Simulation summary

PBEsol run on Si(001)-2×1 surface without adsorbates, band of the symmetric Ge-H stretch of GeH3 bonded to Si (one mode per cell) at the reacting site after the step GeH4(g) → GeH3* + H* (at the two atoms of one dimer (bare Si and bare Si)), 2.4 nm² cell (remark: the product may have lower forms) finished: mean bond distance of the stretching bonds = 1.536 angstrom
r2SCAN+rVV10 run on amorphous SiO2 with a surface OH density of 4.1 nm⁻², band of the symmetric Si-O stretch of O bonded to C and Si (mixed with the skeletal bend at Si bonded to C and three O; Si-C stretch of CH2 bonded to C and Si; one mode per cell) at the reacting site after the step O-H* + Si(nPr)(OMe)3 → O-Si(nPr)(OMe)2* + MeOH, 1.5 nm² cell (remark: one small patch, and a learned potential made the glass; the product may have lower forms) finished: mean bond distance of the stretching bonds = 1.639 angstrom, Cartesian harmonic force constant k coupling the two atoms along their bond = 23.8 eV/Å², contribution of the assigned motion to the band = 25 %